First-principles data

HSE06 hybrid DFT run on quartz (O₂Si) [P3₂21], phosphorus atom occupying a silicon lattice site, total spin moment of 1 μB in the 0 charge state and 0 μB in the -1 charge state, with a metastable structure in the 0 charge state (remark: one charge is never the lowest (negative U); one vibration describes it poorly; such values missed their lab check) finished: Huang Rhys factor (charge 0, from the geometry of charge -1) = 70, effective phonon energy (charge 0, along the 0/-1 configuration coordinate) = 46 meV, Huang Rhys factor (charge -1, from the geometry of charge 0) = 46, effective phonon energy (charge -1, along the 0/-1 configuration coordinate) = 50 meV, emission width at 0 K (hole capture at charge -1) = 0.54 eV
HISS run on baddeleyite-type HfO₂, beryllium atom occupying a hafnium lattice site, total spin moment of 0 μB in the 0 charge state and 1 μB in the -1 charge state, with a metastable structure in the -1 charge state (remark: it has rearranged away from the named sites; the same atoms are lower as another defect; a lower electronic state was found; one charge is never the lowest (negative U); one vibration describes it poorly; such values missed their lab check) finished: Huang Rhys factor (charge 0, from the geometry of charge -1) = 40, effective phonon energy (charge 0, along the 0/-1 configuration coordinate) = 97 meV, Huang Rhys factor (charge -1, from the geometry of charge 0) = 130, effective phonon energy (charge -1, along the 0/-1 configuration coordinate) = 33 meV
DD-r2SCAN run on beta-N₄Si₃, hydrogen interstitial, total spin moment of 1 μB in the 0 charge state and 0 μB in the -1 charge state, with a metastable structure in the -1 charge state (remark: one charge is never the lowest (negative U); one vibration describes it poorly; such values missed their lab check) finished: Huang Rhys factor (charge 0, from the geometry of charge -1) = 39, effective phonon energy (charge 0, along the 0/-1 configuration coordinate) = 55 meV, Huang Rhys factor (charge -1, from the geometry of charge 0) = 16, effective phonon energy (charge -1, along the 0/-1 configuration coordinate) = 97 meV, emission width at 0 K (electron capture at charge 0) = 0.45 eV, emission width at 0 K (hole capture at charge -1) = 0.65 eV